Relaxed structures from a DFT study of Ru on In's site in In2O3 (Ia-3); on the In site with 6 O at a mean 2.18 Å

They can include metastable forms, forms that only their symmetry keeps from distorting, and reference structures, such as a clean host or a free molecule. Many lattices were held, and may come from another functional. Learned potentials proposed many of the starting structures, and made any amorphous part.

A supercell with the defect (63 In, 96 O and 1 Ru atoms, charge +1, net moment 2 μB), relaxed in HSE06:
160
Lattice="0 -10.157 -10.157 0 -10.157 10.157 -10.157 0 10.157" pbc="T T T"
In -2.182 -10.17 -7.621
O -0.966 -11.583 -6.454
O -1.411 -8.813 -6.081
In -2.543 -12.357 -5.079
In 0 -5.079 -5.078
O -1.42 -13.894 -4.109
O -3.653 -8.815 -4.117
O -4.109 -11.577 -3.735
O -1.346 -11.131 -3.674
O -0.969 -6.501 -3.74
In 0 -12.704 -2.883
In -2.197 -15.245 -2.543
In -2.884 -10.157 -2.543
In -2.195 -5.082 -2.546
In -5.076 -12.705 -2.201
O -3.731 -14.273 -1.419
O -6.447 -11.132 -1.428
O -1.344 -9.188 -1.424
O -0.969 -13.847 -1.346
O -4.11 -8.741 -1.348
O -0.959 -3.653 -1.348
O -1.415 -16.645 -0.97
O -3.674 -11.507 -0.969
O -1.417 -6.417 -0.971
In -0.003 -15.245 0.008
In -2.542 -13.044 0
In -7.623 -12.336 -0.035
In -5.083 -10.156 -0.008
In 0 -10.157 0
In -2.538 -7.962 -0.004
In -5.078 -5.078 0
In -2.529 -2.875 -0.021
Ru 0 0 0
O -1.34 -1.273 0.877
O -3.65 -16.579 0.977
O -1.422 -11.503 0.968
O -6.496 -8.809 0.959
O -3.653 -6.417 0.969
O -0.883 -18.997 1.299
O -4.121 -13.804 1.341
O -6.117 -11.569 1.344
O -8.91 -10.977 1.289
O -0.968 -8.732 1.343
O -4.097 -3.646 1.337
O -1.35 -14.27 1.416
O -3.738 -9.19 1.415
O -6.426 -6.05 1.425
O -1.347 -4.069 1.412
In -0.002 -12.696 2.195
In -5.07 -7.611 2.194
In -0.003 -2.536 2.181
In -2.886 -15.229 2.545
In -2.195 -10.155 2.537
In -7.275 -10.127 2.528
In -2.884 -5.07 2.537
In -5.094 -12.692 2.88
In -10.138 -7.632 2.88
In 0 -7.611 2.883
In -5.082 -2.541 2.885
O -1.338 -16.216 3.647
O -4.109 -16.653 3.736
O -6.425 -14.261 3.66
O -9.185 -13.804 3.726
O -0.973 -11.575 3.738
O -3.744 -11.126 3.651
O -8.806 -9.204 3.656
O -6.047 -8.729 3.732
O -4.103 -6.498 3.734
O -1.342 -6.039 3.653
O -6.423 -4.106 3.66
O -3.727 -0.975 3.652
O -3.664 -13.889 4.104
O -6.515 -11.49 4.095
O -1.418 -8.809 4.106
O -8.733 -6.43 4.108
O -3.659 -3.735 4.107
In -2.536 -17.432 5.07
In -5.077 -15.232 5.083
In -7.617 -13.04 5.082
In -2.547 -12.351 5.071
In -10.152 -10.163 5.079
In -5.079 -10.157 5.078
In -0.005 -10.151 5.078
In -7.611 -7.963 5.086
In -2.54 -7.274 5.074
In -5.08 -5.083 5.075
In 0 -5.079 5.078
In -7.621 -2.883 5.087
In -5.078 0 5.078
O -1.424 -13.884 6.048
O -6.498 -16.579 6.05
O -8.739 -11.505 6.051
O -3.642 -8.824 6.061
O -6.493 -6.425 6.052
O -6.054 -13.816 6.423
O -4.111 -11.585 6.424
O -9.184 -8.739 6.419
O -0.972 -6.51 6.431
O -6.048 -3.661 6.421
O -6.43 -19.339 6.505
O -3.733 -16.208 6.497
O -8.815 -14.275 6.504
O -1.351 -11.109 6.501
O -6.413 -9.188 6.506
O -3.732 -6.053 6.497
O -8.819 -4.098 6.511
In -5.075 -17.773 7.272
In -0.019 -12.682 7.277
In -5.063 -7.622 7.277
In -7.273 -15.244 7.62
In -7.962 -10.159 7.62
In -2.883 -10.187 7.629
In -7.271 -5.085 7.612
In -10.153 -17.778 7.976
In -5.087 -12.703 7.963
In -10.155 -7.618 7.962
O -8.81 -16.245 8.745
O -3.731 -14.264 8.732
O -6.419 -11.123 8.742
O -8.807 -6.044 8.741
O -6.06 -16.668 8.82
O -9.189 -11.582 8.814
O -4.04 -8.745 8.812
O -6.036 -6.511 8.816
O -1.247 -9.338 8.869
O -9.275 -1.317 8.858
O -6.504 -13.897 9.188
O -3.661 -11.504 9.197
O -8.735 -8.811 9.189
O -6.507 -3.735 9.18
O -8.817 -19.041 9.279
In -10.154 -5.069 10.149
In -7.628 -17.438 10.178
In -7.619 -12.352 10.161
In -5.074 -10.158 10.165
In -2.534 -7.978 10.192
In -7.615 -7.27 10.157
In -5.079 -5.078 10.157
O -8.74 -13.897 11.128
O -6.483 -8.808 11.126
O -8.741 -3.67 11.127
O -9.198 -16.661 11.505
O -6.047 -11.573 11.505
O -9.187 -6.468 11.503
O -8.813 -11.126 11.581
O -3.71 -9.183 11.585
O -6.426 -6.041 11.576
In -5.081 -7.609 12.358
In -7.962 -15.232 12.703
In -7.273 -10.157 12.701
In -7.96 -5.068 12.7
O -8.811 -9.184 13.831
O -9.188 -13.813 13.897
O -6.048 -8.737 13.892
O -6.504 -11.499 14.274
O -8.737 -6.42 14.266
In -7.614 -7.957 15.237
O -8.746 -11.501 16.239
O -9.192 -8.731 16.611
In -7.975 -10.144 17.778
